DFT results

According to rev-vdW-DF2//r²SCAN+rVV10, the reaction nPrCOOH → C4H7O2* + H* (by O-H scission; nPrCOOH = butanoic acid) on pristine Ru(0001) (A = 1.01 nm² per cell) (remark: not checked against measurements) has a ΔE_rxn (separated reactants → adsorbed products, surface annealed) of -2.03 eV.
According to rev-vdW-DF2, the surface reaction Al(CH₃)I_ads → AlI_ads + CH₃_ads over Mo(111) (remark: this method puts whole depositions too far uphill) has a reaction energy with each species adsorbed separately of -0.08 eV.